Sr3Ga8Al3 (Immm, #71) by r²SCAN → CIELAB lightness 84, redness (a*) 0.00, b* coordinate in CIELAB colour space -1, chroma C* 1
MgZr2TiC (P4/mmm, #123) by r²SCAN → CIELAB lightness 76, redness (a*) -2, b* coordinate in CIELAB colour space 3, chroma C* 4
W3Ir2N (P4132, #213) by r²SCAN → CIELAB lightness 82, redness (a*) 0.00, b* coordinate in CIELAB colour space 0.00, chroma C* 0.00
Ca2Cu4GeSi (P-3m1, #164) by r²SCAN → CIELAB lightness 77, redness (a*) 6, b* coordinate in CIELAB colour space 12, chroma C* 13